Q: What does PET-OMat-S+D3(BJ) (machine-learned potential) give for In4SeS3 in Pm (+2.4% shear strain between [001] and [010])?
A: The energy relative to the unstrained cell is 0.683 meV/atom and the shear stress is 0.399 GPa.

Task: estimate the PET-OMat-S+D3(BJ) (machine-learned potential) result for Ga1 In2 O6 Y1 in R3, no. 146 (uniaxial strain ∥ [1$\bar{1}$00]: -2%).
Answer: energy relative to the unstrained cell 2.824 meV/atom and uniaxial stress, positive in tension -3.530 GPa

Task: estimate the PET-OMat-S (machine-learned potential) result for Ag2 Ge1 S4 Zn1 in I$\bar{4}$, no. 82 (-0.75% equibiaxial strain in (001)).
Answer: energy relative to the unstrained cell 0.498 meV/atom and mean in-plane stress, positive in tension -0.466 GPa

Task: estimate the PET-OMat-S (machine-learned potential) result for Ni6MnO8 in R-3m (+1% biaxial strain in the (0001) plane).
Answer: energy relative to the unstrained cell 1.864 meV/atom and mean in-plane stress, positive in tension 2.918 GPa

Task: estimate the PET-OMat-S (machine-learned potential) result for Al1 Mg1 Mo4 in C2/m, no. 12 (+1.2% equibiaxial strain in (001)).
Answer: energy relative to the unstrained cell 3.065 meV/atom and mean in-plane stress, positive in tension 2.496 GPa

Q: What does MACE-MPA-0+D3(BJ) (machine-learned potential) give for anatase hafnium oxide (+1% (001) biaxial strain, out-of-plane dimension fixed)?
A: The energy relative to the unstrained cell is 3.480 meV/atom and the mean in-plane stress, positive in tension is 3.880 GPa.

Q: What does optB88-vdW give for Li2NbBiO6 in R3 (+1.5% biaxial strain in the (0001) plane)?
A: The energy relative to the unstrained cell is 3.693 meV/atom and the mean in-plane stress, positive in tension is 3.177 GPa.

Task: estimate the PET-OMat-S (machine-learned potential) result for an atomically thin sheet of ordered WSe$_{1.5}$S$_{0.5}$ (uniaxial ε = +1% along the shortest lattice translation).
Answer: energy relative to the unstrained cell 1.034 meV/atom and uniaxial stress, positive in tension 1.057 N/m

Q: What does MEAM (force field) give for Co1 Mn1 Ni6 in P4/mmm, no. 123 (uniaxial strain ∥ [110]: -1%)?
A: The energy relative to the unstrained cell is 0.819 meV/atom and the uniaxial stress, positive in tension is -2.394 GPa.

Task: estimate the PET-OMat-S+D3(BJ) (machine-learned potential) result for HfZrO4 in Pmmn (-0.5% uniaxial strain along [100]).
Answer: energy relative to the unstrained cell 0.193 meV/atom and uniaxial stress, positive in tension -1.155 GPa

Task: estimate the GGA-PBE result for SiSn in Pmma (-1% uniaxial strain along [010]).
Answer: energy relative to the unstrained cell 0.900 meV/atom and uniaxial stress, positive in tension -0.960 GPa

Q: What does rSCAN give for an atomically thin sheet of bismuth sulfide (Bi$_2$S$_3$) (+2.4% in-plane biaxial strain)?
A: The energy relative to the unstrained cell is 9.273 meV/atom and the mean in-plane stress, positive in tension is 2.197 N/m.

Q: What does PET-OMat-S+D3(BJ) (machine-learned potential) give for cubic potassium niobate (under +0.75% shear between [001] and [110])?
A: The energy relative to the unstrained cell is 0.210 meV/atom and the shear stress is 0.676 GPa.

Q: What does r²SCAN+D3(BJ) give for tellurium (Te) in Pm$\bar{3}$m, no. 221 (under +3% shear between [110] and [001])?
A: The energy relative to the unstrained cell is 0.496 meV/atom and the shear stress is 0.141 GPa.

Q: What does MEAM (force field) give for Co6Cu in R-3m (-2% biaxial strain in the (0001) plane)?
A: The energy relative to the unstrained cell is 10.62 meV/atom and the mean in-plane stress, positive in tension is -7.917 GPa.

Q: What does Stillinger-Weber (force field) give for ordered Cd$_{0.5}$Zn$_{0.5}$Se in P3m1, no. 156 (+1% equibiaxial strain in (0001))?
A: The energy relative to the unstrained cell is 2.027 meV/atom and the mean in-plane stress, positive in tension is 1.280 GPa.

Task: estimate the GGA-PBEsol result for ordered Ta$_{0.5}$Nb$_{0.5}$VO$_5$ in Pm, no. 6 (+2.4% (100) biaxial strain, out-of-plane dimension fixed).
Answer: energy relative to the unstrained cell 18.24 meV/atom and mean in-plane stress, positive in tension 8.751 GPa

Task: estimate the GFN1-xTB (tight binding) result for InAl2P3 in Pmm2 (-1.2% biaxial strain in the (010) plane).
Answer: energy relative to the unstrained cell 2.601 meV/atom and mean in-plane stress, positive in tension -1.524 GPa

Task: estimate the LDA result for an atomically thin sheet of ordered MoTe$_{1.5}$S$_{0.5}$ (+1.2% in-plane biaxial strain).
Answer: energy relative to the unstrained cell 3.686 meV/atom and mean in-plane stress, positive in tension 1.464 N/m

Q: What does MACE-MPA-0 (machine-learned potential) give for dimolybdenum carbide (Mo$_2$C) in Pbcn, no. 60 (+1% (001) biaxial strain, out-of-plane dimension fixed)?
A: The energy relative to the unstrained cell is 5.265 meV/atom and the mean in-plane stress, positive in tension is 6.671 GPa.

Q: What does PET-OMat-S (machine-learned potential) give for Zn5S4Se in I-4m2 (+2.4% biaxial strain in the (001) plane, other dimensions held)?
A: The energy relative to the unstrained cell is 10.37 meV/atom and the mean in-plane stress, positive in tension is 3.144 GPa.

Q: What does Tersoff (force field) give for hexagonal-diamond germanium (uniaxial strain ∥ [11$\bar{2}$0]: -0.5%)?
A: The energy relative to the unstrained cell is 0.253 meV/atom and the uniaxial stress, positive in tension is -0.717 GPa.

Task: estimate the PET-MAD-S 1.6 (machine-learned potential) result for spinel cadmium indate in Fd$\bar{3}$m, no. 227 (-1.5% equibiaxial strain in (001)).
Answer: energy relative to the unstrained cell 2.624 meV/atom and mean in-plane stress, positive in tension -2.015 GPa

Task: estimate the PET-OMAD-S (machine-learned potential) result for ordered Cd$_{0.25}$Zn$_{0.75}$S$_{0.5}$Te$_{0.5}$ in Cmm2, no. 35 (+1.5% strain along the [001] axis, no transverse cell relaxation).
Answer: energy relative to the unstrained cell 1.295 meV/atom and uniaxial stress, positive in tension 1.106 GPa